First-principles data

N-doped Ir Σ5 (210)[001] symmetric tilt grain boundary (fcc), Ir-site substitution, d = 1.0 Å from the GB plane, GB area per solute 0.83 nm² by r2SCAN (remark: this method missed its lab check; the solute relaxes over 1 Å off that site) => E_seg vs. interstitial solute in bulk Ir (E_seg < 0: segregation favored) -0.80 eV